Formula	Case	Theory	Remark	Average sulfur–host bond length (sulfur in the second atomic layer) [Å]	Mean S–host bond length at a layer-3 site between the dimer rows [Å]	Mean S–host bond distance at a fourth-layer site beneath a dimer row [Å]
clean Si(001)-(2×1) under +3.0% biaxial strain	neutral S atom on Si's site, 2.51 nm² cell	r2SCAN+rVV10	a bare dimer is flat rather than buckled in some state; includes a rearrangement of the surface; on this stretched face a flat dimer may be lower; the reference's carrier lies at the surface, so it depends on that one's depth	2.36	2.37	2.24